NpFe2Si2 (I4/mmm): theory against experiment

### Lattice constant a
| source | value | notes |
|---|---|---|
| PBEsol | 3.907 Å | calculated |
| lab | 3.87 Å | ThCr2Si2 type |